DFT results

Task: estimate the PBEsol on r²SCAN+rVV10 geometries result for a free-standing (101) film of 2 cation layers cut from tetragonal (P42/nmc) Hf0.5Zr0.5O2 (indexed on a 3.6 × 3.6 × 5.2 Å cell, Hf and Zr in alternate planes, with 4 × (O replaced by 2 F) on each face per 45 Å² cell) (remark: not checked against measurements; the film left that phase as it relaxed, and what it became depends on the search).
Answer: absolute electrostatic potential energy difference between the vacuum regions on either side of the slab 0.04 eV

Q: What does r²SCAN on r²SCAN+rVV10 geometries give for a free-standing HfO$_2$ slab (parent phase: tetragonal P42/nmc, orientation: (100), cation layers: 8) (indexed with a = 3.6 Å, b = 3.6 Å, c = 5.2 Å, coverage of 4 H$_2$O per 37 Å² on each surface) (remark: not checked against measurements; it may have no barrier to the lower form; some molecules are loosely bound and turn easily; sensitive to the arrangement of H; only metastable)?
A: The absolute electrostatic potential energy difference between the vacuum regions on either side of the slab is 0.05 eV.

Q: What does LDA on r²SCAN+rVV10 geometries give for an isolated slab with 6 metal-atom layers built from bulk antipolar Pbca ZrO$_2$ in the (001) orientation (indexed with a = 10.1 Å, b = 5.3 Å, c = 5.1 Å, coverage of 2 HF per 53 Å² on each surface) (remark: not checked against measurements; sensitive to the arrangement of H)?
A: The absolute electrostatic potential energy difference between the vacuum regions on either side of the slab is 0.00 eV.